DFT results

hydroxylated monoclinic HfO2(-111), with 2.3 terminal OH and 2.3 bridging OH per nm², C atom (bonded to 3 H and C; one of 2 alike) of intact adsorbed tricarbonyl(2,3-dimethylbutadiene)ruthenium, coverage 0.76 per nm² by r2SCAN ΔSCF on r2SCAN+rVV10 geometries (remark: not checked against measurements) -> core-level C 1s binding-energy shift (relative to C bonded to 3 H and C in gaseous Ru(dmbd)(CO)3) -0.63 eV, initial-state part of the C 1s shift (relative to C bonded to 3 H and C in gaseous Ru(dmbd)(CO)3) 0.35 eV, final-state (screening) part of the C 1s shift (relative to C bonded to 3 H and C in gaseous Ru(dmbd)(CO)3) -0.98 eV